Within DFT (r2SCAN), Se_{C} in 2H-SiC (1 in 36) is found to have a substitution energy of 6.30 eV.
Mo_{Au} in Au1 In2 (Fm-3m) (1 in 8) was studied in r2SCAN+D3(BJ)-ATM (remark: doubtful), where its substitution energy equals 2.50 eV.
W_{Ti} in Ga1 Nb6 Ti1 (Amm2) (1 in 4) was studied in SevenNet-l3i5 (machine-learned potential), where its substitution energy equals 0.34 eV.
Pb_{Ge} (4-fold site) in Ge2 Pt2 Y1 (Cmme) (1 in 12) was studied in hybrid DFT (HSE06) (remark: doubtful: it includes the strain energy of another functional's geometry), where its substitution energy equals 1.32 eV.